interstitial O near the interface of amorphous HfO2 on amorphous InGaZn4O7, 0.3 Å into the amorphous HfO2 from interface 2, bonded to 1 O at charge +2, bonded to 1 Hf + 1 In + 1 Zn at charge -2; TASK (remark: one site in one model; includes a wider rearrangement of the stack; the defect moves or rebonds away from this site; not converged with the cell's size; the same calculation in HSE06 missed its lab check); defect level (0/-2) above EV of a-InGaZn₄O₇: 1.02 eV